Calculated properties

gas-phase dissociative ionization e⁻ + Ni(CO)3(NMe3) → Ni(CO)2(NMe3) + CO⁺ + 2 e⁻ / ωB97M-V//ωB97X-D3(BJ) (remark: not checked against measurements) / thermochemical threshold energy at 0 K: 15.20 eV